According to PET-OMAD-S (machine-learned potential), InB4Sb5 [Imm2] has a polycrystalline shear modulus in the Voigt-Reuss-Hill approximation of 52.29 GPa, a Young's modulus (Voigt–Reuss–Hill average) of 129.8 GPa, a ν_VRH of 0.241, an estimated Vickers hardness (empirical correlation) of 7.896 GPa, a polycrystalline longitudinal elastic wave velocity vl of 4.947 km/s and a polycrystalline transverse sound velocity of 2.888 km/s.